We ran DFT-PBEsol on Nb3Ta4 (P6/mmm) (-3.6% biaxial strain in the (0001) plane) and found that its cell volume per atom is 17 Å^3/atom. We ran DFT (r2SCAN) on PbSrTl2Br6 (R3) and found that its ε(0) is 11. We ran PET-OMat-S (machine-learned potential) on PbSiGe2 (C2/m) (+1% uniaxial strain along [010]) (remark: without LO-TO splitting) and found that its highest-frequency Γ mode without LO–TO splitting is 349 cm-1. When CoZrGe (P4/nmm) is calculated with hybrid DFT (HSE06), the C33 is 316.1 GPa, the C44 is 92.73 GPa, the Hill-averaged Poisson ratio is 0.260, the longitudinal sound velocity v_l (polycrystalline) is 6.094 km/s, the isotropic aggregate V_S is 3.471 km/s and the Debye temperature (elastic) is 461.3 K.